{"compound": "tetragonal Al₄P₂AsSb", "space_group": "P-42m, tetragonal", "method": "GGA-PBEsol", "enthalpy of formation [eV per atom]": -0.37}
{"compound": "cubic MgPtCuGa", "space_group": "F-43m, cubic", "method": "rVV10+SOC", "enthalpy of formation [eV per atom]": -0.41}